At the DFT-PBEsol level, O8 Si1 Ti3 (P2/m, #10) shows a lattice constant a of 4.491 Å, a lattice constant b of 2.873 Å, a lattice constant c of 9.052 Å, a density of 4.261 g/cm³, a mean distance to the nearest neighbour of 1.866 Å and a β of the conventional cell of 90.55 °.
According to DFT-PBEsol, Bi1 La2 O6 Sc1 (R3, #146) has a lattice constant a of 5.953 Å, a lattice constant c of 14.72 Å, a density of 6.923 g/cm³ and a mean distance to the nearest neighbour of 2.196 Å.
According to r2SCAN+rVV10, Ge1 O2 Zn1 (P4mm, #99) (under 1 GPa pressure) has a lattice constant a of 3.708 Å, a lattice constant c of 4.023 Å, a density of 5.104 g/cm³, a mean distance to the nearest neighbour of 1.997 Å and a mean distance from the Zn site to its 4 nearest neighbours of 1.974 Å.
According to DFT-PBE, Co4Hf4Si7 (I4/mmm) (-3% biaxial strain in the (001) plane) has a lattice constant a of 12.47 Å, a lattice constant c of 5.127 Å, a density of 9.549 g/cm³, a mean distance to the nearest neighbour of 2.420 Å, a shortest distance from Si to its first shell of neighbours of 2.303 Å and a longest distance from Si to its first shell of neighbours of 2.747 Å. As measured, unstrained Co4Hf4Si7 (Co4Zr4Ge7 type, I4/mmm) has a = 12.73, c = 5.02 Å.
According to DFT-PBEsol, Ga2AlN2As (P3m1) (+3.6% uniaxial strain along [11-20]) has a lattice constant a of 3.371 Å, a lattice constant c of 8.623 Å, a density of 5.172 g/cm³, a mean distance to the nearest neighbour of 2.005 Å, a shortest distance from N to its first shell of neighbours of 1.898 Å and a longest distance from N to its first shell of neighbours of 2.055 Å.
According to DFT (LDA), As1 Br1 Zn2 (P3m1, #156) has a lattice constant a of 4.054 Å, a lattice constant c of 6.663 Å, a density of 5.001 g/cm³, a mean distance to the nearest neighbour of 2.408 Å, a shortest distance from Br to its first shell of neighbours of 2.629 Å and a longest distance from Br to its first shell of neighbours of 2.933 Å.
According to DFT (r2SCAN), Al1 Ga2 N4 Y1 (I-4, #82) (uniaxial strain ε = -1.6% along [001]) has a lattice constant a of 4.723 Å, a lattice constant c of 9.025 Å, a density of 5.138 g/cm³, a mean distance to the nearest neighbour of 1.969 Å, a shortest distance from N to its first shell of neighbours of 1.915 Å and a longest distance from N to its first shell of neighbours of 2.218 Å.
At the DFT-PBEsol level, HfVN2 (P-6m2) (-1.2% biaxial strain in the (0001) plane) shows a lattice constant a of 2.898 Å, a lattice constant c of 5.327 Å, a density of 11.03 g/cm³, a mean distance to the nearest neighbour of 2.108 Å, a shortest distance from Hf to its first shell of neighbours of 2.205 Å and a longest distance from Hf to its first shell of neighbours of 2.205 Å.